Calculations on the gas-phase reaction Si(CH3)3(N(CH3)2) + Si(OH)2(OSiH3)2 → Si(CH3)3(OSi(OH)(OSiH3)2) + HN(CH3)2 (second reactant: a molecular model of a geminal silanol; surface modeled: silica) with ωB97X-D3(BJ) yield an activation entropy ΔS‡ at 298 K and 1 bar for the singlet pathway from isolated reactants of -232.3 J/(mol K) and a ZPVE term in the enthalpy barrier for the singlet channel with respect to infinitely separated reactants of 15.4 kJ/mol.
Calculations on a vacancy of O next to a vacancy of Y in cubic Y2O3 in Ia-3 (in its lowest form at each charge) with DFT-r2SCAN (remark: a doubtful electronic state; not checked against measurements) yield a relaxation volume in charge state -3 with the Fermi level at the valence band maximum of 13.4 Å3, a relaxation volume for q = -3, E<sub>F</sub> at the CBM of 0.4 Å3, a min. slope of formation energy vs. (001) biaxial tensile strain across orientational variants of the defect, q = -3, E<sub>F</sub> = VBM of -127 meV/%, an upper bound over defect orientations of the formation energy change per unit tensile biaxial strain in the (001) plane, charge -3, Fermi level at VBM of -119 meV/%, a lowest slope of formation energy vs. tensile strain among defect orientations, uniaxial stress along [110], charge -3, Fermi level at the valence band maximum of -103 meV/% and a maximum strain derivative of the defect formation energy over orientations, uniaxial tension along [110], charge state -3, Fermi level at the VBM of 1 meV/%.
With DFT-PBEsol, we obtain for wurtzite Zn<sub>0.67</sub>Mg<sub>0.33</sub>O with 8.33% of the anions replaced by Se (stress-free, one quasi-random Zn32Mg16O44Se4 cell) (remark: not checked against measurements) a static dielectric constant perpendicular to c at fixed strain of 8.71 and an ε<sub>zz</sub> (static, z ∥ c) at constant strain of 10.09.
Calculations on an isolated pair of neutral He and Y atoms (lowest electronic state found, classical scattering by the repulsive part of the potential, by centre-of-mass energy) with scalar-relativistic r2SCAN (remark: not checked against measurements) yield a MTCS at 100 eV of 1.68 Å², a MTCS at 300 eV of 0.813 Å², a MTCS at 1000 eV of 0.307 Å² and a MTCS at 3000 eV of 0.105 Å².
With CCSD(T) with measured sublimation enthalpies and rev-vdW-DF2's formation energy of the solid, we obtain for the reaction Ta((CH3)3CN)(N(CH3)2)3(g) + 9/2 [AlH(CH3)2]2(g) → Al3Ta(s) + 6 Al(CH3)3(g) + (CH3)3CNH2(g) + 3 CH3NCH2(g) + 5 H2(g) a change in enthalpy on reaction, ΔH, at 298 K of 5.51 eV.
Calculations on H2 adsorbed on amorphous HfO2 with 6.7 OH per nm², carrying the product of Mo(CO)6 → Mo(CO)5* + CO (1.19 nm² cell) with r2SCAN+rVV10 (remark: one patch of a glass that a learned potential made) yield a shortest H–H distance between the molecule and the surface of 2.13 Å and a net Bader charge on the adsorbed molecule of 0.00 e.
Calculations on the reaction N-H* + Ru(EtCp)2 → N-Ru(EtCp)* + EtCpH (Ru(EtCp)2 = bis(ethylcyclopentadienyl)ruthenium) at a full inhibitor layer of butanal (bound by butanal → C4H8O*; 0.9 per nm²) on amorphous Si<sub>3</sub>N<sub>4</sub> with surface densities of 4.3 NH<sub>2</sub> and 4.3 NH per nm² (1.16 nm² cell, gas at 10 Pa) with transition-state theory on r2SCAN+rVV10 (remark: not checked against measurements; its edge-sharing tetrahedra may be unusually reactive; one patch of a glass that a learned potential made; the slab has a lower form; with estimated vibrations) yield a log10 of the net rate per site in s⁻¹ at 150 °C, ignoring competing reactions of -18.8, a log10 of the net rate per site in s⁻¹ at 250 °C, ignoring competing reactions of -15.5 and a log10 of the net rate per site in s⁻¹ at 350 °C, ignoring competing reactions of -13.2.
Calculations on the asymmetric 48.9° grain boundary (1 -4 0)/(-10 -2 7) (Σ51) in bcc W with DFT-r2SCAN yield an excess volume per area, ΔV/A of 0.31 Å and a nearest-neighbour W–W spacing (minimum) of 2.47 Å.